Simulation summary

1. free-standing (100) slab of polar orthorhombic (Pca21) ZrO2 with 8 cation layers, uncapped clean surfaces, c-axis polar: HSE06 on r2SCAN+rVV10 geometries (remark: not checked against measurements; the k-mesh can miss a band edge) two-surface average ionization energy (IE) 8.30 eV, depth of the conduction band minimum below the vacuum level, averaged over both faces 3.19 eV, calculated VBM–CBM gap (counting any surface states) 5.11 eV
2. a free-standing (101) film of 8 cation layers cut from polar orthorhombic (Pca21) HfO2, polar axis c, at +1.5% biaxial strain, with 1 × (OH⁻ added on the positive face and H⁺ added on the negative face) per 37 Å² cell: r2SCAN+rVV10 (remark: not checked against measurements; sensitive to the arrangement of H; the k-mesh can miss a band edge) ionization potential E_vac − E_VBM at the positively polarized surface 6.93 eV, ionisation potential at the negatively polarised face 5.29 eV, electron affinity (EA) on the face with positive polarisation charge 3.30 eV, electron affinity (negative polarization face) 1.66 eV, calculated VBM–CBM gap (counting any surface states) 3.63 eV
3. freestanding (101)-oriented tetragonal Hf0.5Zr0.5O2 (P42/nmc) thin film with a thickness of 5 cation layers, indexing cell: 3.6 × 3.6 × 5.2 Å, cation order: alternating Hf/Zr planes, surface cell: 1×2, adsorbates: none: one-shot HSE06 on r2SCAN+rVV10 orbitals and geometries (remark: not checked against measurements; the k-mesh can miss a band edge) higher of the two faces' vacuum levels minus the valence band edge energy 8.03 eV, lower of the two faces' vacuum levels minus the valence band edge energy 8.00 eV, EA (higher-vacuum-level surface) 2.21 eV, electron affinity (EA) on the lower-vacuum-level side 2.18 eV, calculated VBM–CBM gap (counting any surface states) 5.82 eV